Formula	Symmetry	Functional	Energy of formation [eV/atom]
LaOI	P4/nmm	r2SCAN+rVV10	-3.10
GaGe2P	I-42d	r²SCAN	-0.07